First-principles data

| compound | space group | system | functional | lowest zone-centre optic mode frequency (negative when imaginary) [1/cm] |
|---|---|---|---|---|
| TaNi | P4/nmm, #129 | - | PBEsol | 141.0 |
| NiAu | P4/nmm | at 2 GPa | PBEsol | 80.22 |